{"compound": "orthorhombic Ba2TiS4", "space_group": "Pnma, No. 62", "method": "r2SCAN+rVV10", "remark": "without LO-TO splitting", "highest phonon wavenumber at q = 0 (without LO–TO splitting) [cm-1]": 494}
{"compound": "orthorhombic BaGdAuSe3", "space_group": "Cmcm, No. 63", "method": "r2SCAN+rVV10", "remark": "without LO-TO splitting", "highest phonon wavenumber at q = 0 (without LO–TO splitting) [cm-1]": 184}